Computed values

Q: What does r2SCAN+rVV10 give for MnAt2 (P-3m1, #164)?
A: The shortest Mn–At bond length is 2.99 Å.